First-principles data

[DFT (PBEsol)] TiSiC₂ (R3m): stiffness matrix element C33 = 372.4 GPa, stiffness matrix element C44 = 23.64 GPa, ν (Hill average) = 0.348
[DFT (PBE)] InAl2Sb3 (P3m1): stiffness matrix element C33 = 90.04 GPa, stiffness matrix element C44 = 22.71 GPa, ν (Hill average) = 0.262, Vickers hardness (empirical model) = 3.875 GPa, longitudinal sound velocity vl (polycrystalline) = 4.149 km/s, vt (polycrystal) = 2.355 km/s
[DFT (PBE)] Sc₂InN₃ (I4/mmm): stiffness matrix element C33 = 300.6 GPa, stiffness matrix element C44 = 133.6 GPa
[DFT (PBEsol)] LuAlN₂ (P4/mmm), in the unit cell of ScAlN₂: stiffness matrix element C33 = 657.3 GPa, stiffness matrix element C44 = 189.7 GPa
[DFT (PBE)] ordered Mg₀.₅Hg₀.₅Se (P4̄m2): stiffness matrix element C33 = 51.68 GPa, stiffness matrix element C44 = 21.25 GPa, ν (Hill average) = 0.347, longitudinal sound velocity vl (polycrystalline) = 3.385 km/s, vt (polycrystal) = 1.637 km/s, Debye temperature ΘD from the average sound velocity = 178.7 K
[AM05] α-AlF₃: stiffness matrix element C33 = 159.8 GPa
[optB88-vdW] Ba₂TiO₄ (I4/mmm), in the unit cell of Ba₂HfO₄: stiffness matrix element C33 = 110.0 GPa, stiffness matrix element C44 = 52.93 GPa
[r2SCAN meta-GGA] KLaHf₂O₆ (P4/mmm): stiffness matrix element C33 = 381.7 GPa, stiffness matrix element C44 = 82.28 GPa, ν (Hill average) = 0.266, longitudinal sound velocity vl (polycrystalline) = 6.455 km/s, vt (polycrystal) = 3.644 km/s, Debye temperature ΘD from the average sound velocity = 504.3 K